compound & space group & case & functional & remark & result \\
\hline
gas-phase dissociative ionization e⁻ + Hthd → (CH3)3CC(OH)CHCO⁺ + tBu + 2 e⁻ & - & parent molecule: 2,2,6,6-tetramethyl-3,5-heptanedione (enol) & r²SCAN-D4//ωB97X-D3(BJ) & - & 0 K thermochemical threshold energy 9.30 eV \\
anatase TiO2 with 4 Al for Ti and 2 O vacancies in 8 formula units & - & lowest arrangement found, stress-free & HSE06 on r²SCAN+rVV10 geometries & the same calculation in r2SCAN+rVV10 missed its lab check; the rutile cell is probably only metastable; the anatase cell is probably only metastable; the anatase cell is partly reconstructed; these methods wrongly put other TiO2 phases below rutile & total energy with respect to the rutile phase -255.4 meV per formula unit \\
NiScSi3 & Cmmm & r2SCAN-relaxed structure, c < a < b & LAK & - & product of bulk resistivity and electron mean free path for current along a, with constant mean free path 14.4 ×10⁻¹⁶ Ω m²; ρ₀λ product along b (constant mean free path approximation) 48.1 ×10⁻¹⁶ Ω m²; resistivity–mean free path product for transport along c, constant-λ approximation 15.0 ×10⁻¹⁶ Ω m²; ρλ product (constant mean free path, from the direction-averaged conductivity) 19.1 ×10⁻¹⁶ Ω m² \\
amorphous TiO2 with 4.1 OH per nm² & - & bis(ethylcyclopentadienyl)ruthenium adsorbed on a full inhibitor layer of pyridine (bound by pyridine + H* → C5H6N*; 1.4 per nm²), 1.46 nm² cell & HSE06-D3(BJ)//r²SCAN+rVV10 & not checked against measurements; one patch of a glass that a learned potential made; the reference layer relaxed to a lower form & molecular adsorption energy (negative if bound) -1.13 eV \\
wurtzite GaN with 8.33% Dy on the cation sublattice & - & no applied stress, one quasirandom Ga44Dy4N48 supercell, single-domain homogeneous reversal by way of the h-BN-type structure & r²SCAN+rVV10 & - & anion switching displacement relative to the cations (mean) 1.260 Å; effective anion charge averaged over the switching path -2.98 e \\
amorphous SiO2 with 4.1 OH/nm² & - & band of the antisymmetric C-H stretch of CH3 bonded to Si (4 modes per cell) at the reacting site after the step O-H* + O-SiMe2(NMe2)* → (O)2SiMe2* + HNMe2 (earlier: SiMe2(NMe2)2 binds at O-H and loses NMe2 as HNMe2), 1.5 nm² surface cell & r²SCAN+rVV10 & not checked against measurements; one small patch, and a learned potential made the glass; the product may have lower forms & out-of-plane IR intensity per cell 3.9 km/mol \\
bare NiAl (110) substrate & - & Si atom (in Cl5Si2; bonded to 2 Cl and Si, and to Ni of the surface) of reacted Si2Cl6 (split into Cl5Si2 (on Ni) and Cl (on Al and Ni)), surface coverage 1.08 nm⁻² & PBEsol ΔSCF on r²SCAN+rVV10 geometries & not checked against measurements; other products may be lower & Si 2p3/2 binding energy shift with respect to Si bound to 3 Cl and another Si in gaseous Si2Cl6 (adsorbate-free surface's work function added) -3.23 eV \\
amorphous In-Zn oxide (In:Zn = 1:2) & - & 11 non-hydroxyl O atoms (those within 4 Å of the defect) at interstitial H (charge -1; as a hydroxyl; nearest metals Zn at 2.5 Å, Zn at 2.5 Å, In at 2.5 Å, Zn at 2.6 Å and Zn at 2.8 Å) & r2SCAN & not checked against measurements; a learned potential made the glass; metals trap two of the electrons, and in HSE06 such forms are almost never as stable as charge +1; without the cell's charged background, about 0.2 eV higher per unit of positive charge & mean O 1s ΔBE (initial state, same atoms, defective minus defect-free) 0.00 eV \\
gaseous La(triaz)3 & - & triaz: 1,3-diisopropyltriazenido & PBE0-D3(BJ) & - & magnitude of the dipole moment 0.70 D; highest occupied molecular orbital eigenvalue, ε_HOMO -5.98 eV; calculated HOMO-LUMO separation 5.06 eV; ZPE 1601.2 kJ/mol; standard-state entropy at 298 K 943 J/(mol K); harmonic IR peak position of the most intense band 1399 1/cm \\
gas-phase ion-pair formation e⁻ + InH2Ph → InH2⁺ + Ph⁻ + e⁻ & - & - & ωB97M-V//ωB97X-D3(BJ) & not checked against measurements & 0 K thermochemical threshold energy 8.75 eV \\
AlAs/GaAs(001) with the AlAs coherently strained to the substrate & - & As atom (bonded to 4 Al at 2.46 Å; 7.8 Å into the AlAs from the interface) in a stack & PBEsol ΔSCF on HSE06 geometries & atoms' shifts narrowly missed their lab check; one small model of the interface; includes this model's interface dipole & ΔEB(As 3d) referenced to the average line position inside the GaAs -0.09 eV; initial-state shift ΔEB of the As 3d level relative to its mean in the interior of the GaAs -0.34 eV; total minus initial-state As 3d core-level shift (both relative to the mean line inside the GaAs) 0.25 eV \\
IGZO & P2/m & point defect Fe_Ga, ordered cation arrangement, most stable geometry at each charge q & HSE06 & the supercell may bias an open shell's anisotropy; not checked against measurements & lowest eigenvalue of the elastic dipole tensor in charge state +1, with the Fermi level at the VBM (positive for lattice expansion) -0.5 eV; middle principal elastic dipole moment at charge +1, Fermi level at VBM (sign convention: positive expands the crystal) 0.7 eV; elastic dipole tensor, max. principal value (q = +1, EF at VBM, > 0 for expansion) 1.6 eV \\
Rh(CH3C(O)CHC(CH2)O)(C2H4)2 adsorbed on Rh(111) precovered with 23.5 B per nm² & - & 1.57 nm² cell & rev-vdW-DF2 & this method missed its lab check on clean surfaces; the surface itself rearranges; the layer rearranges into a lower form than its reference; the search may have missed a lower arrangement of the layer & formation energy (reference phases: Rh(s), CH4(g), H2O(g), H2(g)) 6.59 eV \\
β-Si3N4 & P63/m & interstitial Ti, in its lowest form at each charge & DD-r²SCAN & the supercell may bias an open shell's anisotropy; not checked against measurements & lowest eigenvalue of the elastic dipole tensor in charge state +2, with the Fermi level at the VBM (positive for lattice expansion) 0.9 eV; middle principal elastic dipole moment at charge +2, Fermi level at VBM (sign convention: positive expands the crystal) 6.6 eV; elastic dipole tensor, max. principal value (q = +2, EF at VBM, > 0 for expansion) 6.6 eV \\
process e⁻ + SiCl2(NCO) → SiCl2 + NCO⁻ (dissociative attachment, gas phase) & - & - & CCSD(T)//ωB97X-D3(BJ) & not checked against measurements & 0 K thermochemical threshold energy -0.45 eV \\
adsorbed HF on Al-terminated Al3Ta(110) & - & - & RPBE//rev-vdW-DF2 & the same calculation in rev-vdW-DF2 missed its lab check on binding energies & harmonic Gibbs free energy of adsorption at 10 Pa and 200 °C 0.75 eV; harmonic Gibbs free energy of adsorption at 10 Pa and 300 °C 0.93 eV; harmonic Gibbs free energy of adsorption at 10 Pa and 400 °C 1.12 eV \\
reaction cyclo[C(CH2CH3)CH2CHCHCHCH]* → PhEt* + H* on Ru(10-15) & - & PhEt: ethylbenzene & RPBE//rev-vdW-DF2 & - & energy barrier for the surface reaction from the adsorbed initial state 0.44 eV \\
CuBe & Pm-3m & averaged over orientations, single crystal with fully diffuse surfaces & PBEsol + a Boltzmann size-effect model & not checked against measurements; its bulk resistivity comes from a calculation that missed its lab check & thin-film resistivity at 295 K and 5 nm thickness 9.83 micro-ohm cm; thin-film resistivity at 295 K and 10 nm thickness 7.03 micro-ohm cm; thin-film resistivity at 295 K and 20 nm thickness 5.49 micro-ohm cm; thin-film resistivity at 295 K and 50 nm thickness 4.54 micro-ohm cm \\
Ir(111) with adsorbed AlCl3 & - & - & detailed balance with unit sticking on optB88-vdW//rev-vdW-DF2 & the same calculation in rev-vdW-DF2 missed its lab check on binding energies & log10 k_des (s⁻¹) at 200 °C -4.2; log10 k_des (s⁻¹) at 300 °C -0.6; log10 k_des (s⁻¹) at 400 °C 1.9 \\
Ti(N(CH3)2)2(HCl)(NH2)Cl adsorbed on N/Ti-terminated TiN(100) & - & - & optB88-vdW//rev-vdW-DF2 & the same calculation in rev-vdW-DF2 missed its lab check & formation energy referenced to solid Ti and gas-phase CH4, NH3, HCl and H2 -3.39 eV \\
cubic indium oxide & - & point defect Mo_In, 6-coordinate In site, mean In–O bond length 2.19 Å, spin-only moments 1 μB (charge +2) and 2 μB (charge +1), charge +2 in a higher-lying local minimum & DD-r²SCAN & - & (2+/+) double donor level above the valence band 2.45 eV; (2+/+) double donor level below the conduction band 1.07 eV \\
amorphous In-Ga-Zn oxide (In:Ga:Zn = 2:1:2) & - & O atom (bonded to 3 In at 2.09 to 2.23 Å), defect-free, quenched sample 1 & r²SCAN with semicore states & such values missed their lab check; a learned potential made the glass & C_Q(¹⁷O) 5.18 MHz \\
amorphous indium gallium oxide with an atomic In:Ga ratio of 3:1 & - & O atom (bonded to 2 In and 2 Ga; to 1 In and 2 Ga without the defect; 3.51 Å from the defect) at an O vacancy holding one H (charge +1; as H on metal; the missing O was bonded to 1 In and 2 Ga; nearest metals Ga at 1.8 Å, Ga at 2.2 Å, In at 2.3 Å, In at 3.2 Å and Ga at 3.2 Å) & HSE06 on r²SCAN geometries & such values missed their lab check; a learned potential made the glass & C_Q(¹⁷O) -2.82 MHz \\
wurtzite AlN with La on 16.7% of the cation sites, with the dopants filling whole columns along c & - & stress-free, Al40La8N48 cell & LDA & the same calculation in r2SCAN+rVV10 missed its lab check & electronic dielectric constant in the basal plane 5.57; extraordinary component of the high-frequency dielectric tensor, E ∥ c 5.48 \\
(001)-oriented SrRuO3/P4mm-PbTiO3/SrRuO3 heterostructure with SrO-terminated electrodes under short-circuit boundary conditions & - & 17 cation planes thick, ending in TiO2, cubic perovskite SrRuO3 strained to fit the film, abrupt single-domain model, with Zr in place of all the outermost cations at its top interface, polarized away from the top interface & LDA on r²SCAN+rVV10 geometries & the same calculation in HSE06 missed its lab check; sensitive to spin; carriers spilled into the film in r2SCAN+rVV10, so barriers and fields reflect a pinned band edge, not the interface & electron SBH at the interface on the tail side of the polarization vector 0.69 eV; conduction-band offset from the electrode Fermi level (P toward the interface) -0.33 eV; p-type Schottky barrier with polarisation pointing away from the interface 0.88 eV; depth of the valence-band maximum below the electrode Fermi level (P toward the interface) 1.91 eV \\
a-In–Ga–Zn–O with cation ratio In:Ga:Zn = 3:2:1 & - & In atom (neighbours O at 2.03, 2.12, 2.13, 2.18 and 2.29 Å; nearest metal Ga at 3.13 Å; 4.57 Å from the defect) at an O vacancy holding one H (charge 0; as H on metal; the missing O was bonded to 2 In and 1 Ga; nearest metals Ga at 1.9 Å, In at 2.0 Å, In at 2.3 Å, Ga at 3.3 Å and Zn at 3.4 Å) & r2SCAN & not checked against measurements; a learned potential made the glass; it may ionize in a larger cell; this method's Ga and In couplings were 30 to 70% too small in two measured radicals; the isotropic part lacks core polarization; this form is never the stable one in HSE06 & isotropic part of the ¹¹⁵In hyperfine tensor 109 MHz; ¹¹⁵In hyperfine coupling tensor principal component (smallest in magnitude) 106 MHz; ¹¹⁵In A-tensor principal value (middle by absolute value) 106 MHz; principal hyperfine parameter Aii of ¹¹⁵In (largest in magnitude) 115 MHz \\
adsorbed Al(CH3)3 on Al-terminated Al3Ti(110) & - & - & optB88-vdW//rev-vdW-DF2 & the same calculation in rev-vdW-DF2 missed its lab check; some starts fell apart, so it may be short-lived & adsorption energy, with more negative values meaning stronger binding -0.89 eV; formation energy with Al(s), CH4(g) and H2(g) as reference states 0.93 eV \\
ε-SnCu3 & Pmmn & r2SCAN cell and atomic positions, with b > c > a & PBEsol & - & ballistic conductance per unit area across the (111) plane 0.777 ×10¹⁵ S/m² \\
Σ51 (117)[1-10] symmetric tilt grain boundary in diamond-cubic C & - & - & r2SCAN & a lower structure may exist & smallest C-C interatomic spacing 1.48 Å \\
aqueous cleavage of the Hf-O bond of Hf(OH)3-OZr(OH)3 (a cluster model of doped or mixed HfO2) by acid hydrolysis with H3O⁺ & - & extra explicit H2O: 3, etchant: 1 mol/L, reaction type: hydrolysis & LC-ωPBE-D3(BJ)/SMD//B3LYP-D4 & this method missed its lab check; includes the metal's uptake of water; the metal may hold too few waters; forms with a further bridge, which can be much lower, were left out & Gibbs free energy of association of the separated reactants into the reactant complex at 25 °C -94.1 kJ/mol; free energy barrier to Hf–O bond breaking measured from the isolated reactants at 25 °C -33.9 kJ/mol; ΔG(separated reactants → product complex) at 25 °C -79.1 kJ/mol \\
amorphous indium zinc oxide with an atomic In:Zn ratio of 5:1 & - & O atom (bonded to 3 In and 1 Zn; 3.84 Å from the defect) at interstitial H (charge -1; as a hydroxyl; nearest metals Zn at 2.5 Å, In at 2.6 Å, In at 2.8 Å, In at 2.9 Å and In at 2.9 Å) & LAK on r²SCAN geometries & such values missed their lab check; a learned potential made the glass; it may ionize in a larger cell; metals trap two of the electrons, and in HSE06 such forms are almost never as stable as charge +1; includes a lasting rearrangement of the glass & C_Q(¹⁷O) -1.70 MHz \\
amorphous In-Zn oxide (In:Zn = 1:1) & - & O atom (bonded to 2 In and 2 Zn; 3.57 Å from the defect) at an O vacancy holding one H (charge +1; as H on metal; the missing O was bonded to 4 In; nearest metals In at 2.1 Å, In at 2.1 Å, In at 2.4 Å, In at 2.5 Å and In at 3.6 Å) & r2SCAN & such values missed their lab check; a learned potential made the glass; the sign means little, as η is near 1 & C_Q(¹⁷O) 3.28 MHz; quadrupolar asymmetry parameter ηQ 0.99 \\